DFT results

compound, space group, functional, workfunction [eV]
CaCu2P2 (116) surface, #139, r2SCAN, 4.02
Ga5NiRh6 (112) surface, #71, r2SCAN, 4.51